r²SCAN-D4//ωB97X-D3(BJ) gives the gas-phase ligand exchange MoOCl4 + AlH(CH3)2 → MoH(O)Cl3 + Al(CH3)2Cl (remark: not checked against measurements; a lower saddle may exist) an enthalpy of the singlet transition state for step 2 of 2 relative to the separated reactants at 298 K of -108.4 kJ/mol.
CCSD(T)//ωB97X-D3(BJ) predicts that the gas-phase electron-impact dissociative ionization MoO₂Cl(OH) + e⁻ → Cl⁺ + MoO₂(OH) + 2e⁻ (remark: not checked against measurements; some of this molecule's thresholds have a large triples correction) has a thermodynamic threshold (T = 0 K) of 17.15 eV.
RPBE//rev-vdW-DF2 predicts that the surface reaction CH₂C_ads → CH₂_ads + C_ads on Si-terminated MoSi₂(112) in the tetragonal phase (remark: not checked against measurements; the surface itself rearranges) has a reaction energy at infinite separation of the adsorbed species of 0.80 eV.
LDA gives a superlattice of alternating rutile TiO₂ and SiO₂ layers in the (001) orientation (3 and 1 cation planes in turn, stress-free, space group Amm2, the ideal rutile cell's axes a ≤ b, single domain at 0 K and fixed strain) (remark: the same calculation in r2SCAN+rVV10 missed its lab check; the cell is polar, so this may be a frozen ferroelectric's response; undoped rutile TiO2 comes out much too soft) an out-of-plane dielectric constant between fields of ±1 MV/cm of 83.2, an out-of-plane polarisation induced by a field of 1 MV/cm of 7.27 μC cm⁻² and an energy stored per unit volume at 1 MV/cm along the layer normal of 3.58 J/cm³.
ωB97M-V//PBE0-D3(BJ) predicts that the gas-phase reaction Ge(mmp)2 → Ge(mmp) + mmp (mmp: 1-methoxy-2-methyl-2-propoxo) (remark: not checked against measurements) has a DH_298 (bond dissociation enthalpy) of 406.5 kJ/mol, a reaction Gibbs free energy at 298 K and 1 bar of 339 kJ/mol, a reaction Gibbs free energy at 500 K and 1 bar of 292 kJ/mol and a reaction Gibbs free energy at 700 K and 1 bar of 245 kJ/mol.
r2SCAN predicts that the phosphorus-nitrogen pair (P_Se–N_Se) in 2H-WSe₂ (polytype 2H, measured unit-cell dimensions, charge q = 0) (remark: such values missed their lab check, which had only other elements) has a defect-induced change in the 4f binding energy of one tungsten atom 3.5 Å from the center of the defect (initial-state model, relative to the perfect crystal) of 0.10 eV, a defect-induced change in the 3d binding energy of one selenium atom 3.5 Å from the center of the defect (initial-state model, relative to the perfect crystal) of -0.16 eV, a defect-induced change in the 4f binding energy of one tungsten atom 3.6 Å from the center of the defect (initial-state model, relative to the perfect crystal) of -0.17 eV, a defect-induced change in the 3d binding energy of one selenium atom 4.0 Å from the center of the defect (initial-state model, relative to the perfect crystal) of -0.11 eV, a Se 3d ΔBE (initial state, defective minus perfect crystal, 2-atom average at 4.3 Å from the defect center) of -0.06 eV and an initial-state Se 3d ΔBE referenced to the defect-free host (1 atom, distance to defect center 4.4 Å, algebraic minimum over 2 nonequivalent sites at that distance) of -0.08 eV.
transition-state theory on r²SCAN-D4//PBE0-D3(BJ) gives the gas-phase reaction BiH2(iPr) → BiH + C3H8 (remark: not checked against measurements; the products need a change of spin) a log10 of the first-order rate coefficient at the high-pressure limit, in s⁻¹, at 200 °C of -2.1, a log10 of the first-order rate coefficient at the high-pressure limit, in s⁻¹, at 300 °C of 0.6 and a log10 of the first-order rate coefficient at the high-pressure limit, in s⁻¹, at 400 °C of 2.6.
r²SCAN + SOC predicts that V₂Al₅Ge₅ (Cmcm) (geometry optimized at the r²SCAN level, axis convention a < c < b) has a ballistic conductance per unit area across the (111) plane of 0.229 ×10¹⁵ S/m².
r2SCAN predicts that the boron–vacancy pair (Vac_Si–B_Si) in Si (at the lowest point of the migration energy curve) (remark: a rival form or path lies close; this method missed its lab check) has a relaxation volume in charge state 0 of -21.5 Å³.
LAK on r²SCAN geometries predicts that an H atom (of a hydroxyl; nearest O at 0.976 and 2.08 Å; its O has Zn at 2.08 Å (which has 5 O), In at 2.27 Å (6 O), In at 2.31 Å (4 O)) at interstitial H (charge -1; as a hydroxyl; nearest metals Zn at 2.3 Å, In at 2.4 Å, In at 2.7 Å, In at 2.8 Å and In at 3.0 Å) in amorphous InGaZnO_x (In/Ga/Zn molar ratio 3/1/2) (remark: such values missed their lab check, which had only other elements; a learned potential made the glass; metals trap two of the electrons, and in HSE06 such forms are almost never as stable as charge +1; includes a lasting rearrangement of the glass) has a nuclear quadrupole coupling constant C_Q of ²H of 0.267 MHz and a η (EFG) of 0.04.
r2SCAN gives the vacancy-gallium pair (Vac_In–Ga_Zn) in InGaZnO₄ (P2/m) (cation-ordered phase, lowest-total-energy configuration at each defect charge) (remark: not checked against measurements) an algebraically smallest eigenvalue of Pij, the elastic dipole tensor, in the -2 charge state with EF at the valence-band edge (positive if the crystal expands) of -5.2 eV, an intermediate principal value of the elastic dipole tensor (positive = expansive) for charge state -2, Fermi level at the VBM of -1.5 eV and a most positive principal value of the elastic dipole tensor for charge state -2, Fermi level pinned at the VBM (positive for an expansive defect) of -1.3 eV.
r2SCAN predicts that Mo at the [12̄10](101̄2) STGB in hcp Ru (tilt axis [12̄10], boundary plane (101̄2)) (areal solute density 1/0.69 nm⁻²) (remark: only its sign was checked against measurements) has a Rice-Wang ΔW_sep per solute, no solute migration to a better surface site after cleavage (< 0 embrittling) of 0.09 eV and a change in work of separation per area, solute retained at the site exposed by cleavage of 0.02 J/m^2.